1. phi-AgIn2, r2SCAN-relaxed structure: r2SCAN with spin–orbit coupling average carrier speed at the Fermi level 12.9 ×10⁵ m/s
2. ZrGeTe in P4/nmm, r2SCAN-relaxed structure: DFT (r2SCAN) average carrier speed at the Fermi level 7.56 ×10⁵ m/s
3. Sc5Si3 in P63/mcm, r2SCAN-relaxed structure: DFT (r2SCAN) average carrier speed at the Fermi level 2.20 ×10⁵ m/s
4. Lu6Ni2Ga in Immm, crystal structure from r²SCAN, cell edges a, b, c in order of increasing length: hybrid DFT (HSE06) average carrier speed at the Fermi level 2.88 ×10⁵ m/s